MACE-MPA-0 (machine-learned potential) gives BeMg2ZnS4 [No. 5] a ΔE_mix vs. I-42m BeZn3S4 and I-42m BeMg3S4 of 1.370 meV per atom.